First-principles data

Ge2CO2 (space group I-4m2); PBE+D3; V/N 12.4 Å³ per atom
CdHgSbCl (space group P3m1, trigonal); AM05; V/N 34.1 Å³ per atom
NaAgClI (space group P4/mmm, tetragonal); revPBE; V/N 29.6 Å³ per atom
HfZrTi2Si8 (space group Amm2), +1% biaxial strain in the (001) plane; AM05; DOS within ~0.4 eV of E_F 0.283 states/eV per atom
TaNbO5 (space group Pmn21, orthorhombic), (001)-plane biaxial strain: +1.5%; LDA; V/N 13.8 Å³ per atom
HfSnSeS3, sheet, -1.6% uniaxial strain in its plane, at right angles to a shortest lattice vector; PBE; E_vac − E_CBM 6.13 eV
InGaZnO4 (space group R3m, rhombohedral); PBE+D3(BJ); electron band mass 0.18 mₑ; vs observed: InGaZnO4 (amorphous): electron mass 0.34 m_e
Nb5V2Ni6 (space group R-3m); PBE; max. atomic spin moment m_s 0.000 Bohr magnetons
RuIrO4 (space group P-421m, tetragonal), (110)-plane biaxial strain: -1.5%; r2SCAN; V/N 10.4 Å³ per atom
ordered Si0.5Ge0.25Sn0.25 (space group P-4m2, tetragonal), (001)-plane biaxial strain: -2%; LDA; strain energy 7.850 meV per atom; mean in-plane stress σ_∥ (positive = tensile) -2.729 GPa
Si3Ge2Sn (space group P3m1, trigonal), +2.25% [1-100] uniaxial strain; GFN1-xTB (tight binding); strain energy 2.951 meV per atom; uniaxial stress σ (positive in tension) 1.832 GPa
PtSSe, sheet, isotropic in-plane strain of -1.5%; BLYP; IP 5.65 eV